Calculated properties

parallel bilayer of WSi₂N₄ midway between AbBcBbA BcCaCcB and AbBcBbA CaAbAaC stacking, 1 GPa out-of-plane compression, bottom-to-top site notation, anions capitalized by r2SCAN+rVV10 (remark: not checked against measurements) → energy (enthalpy) relative to AbBcBbA BcCaCcB stacking 16.28 meV per unit cell, vdW gap d_vdW (atomic plane to atomic plane) 2.986 Å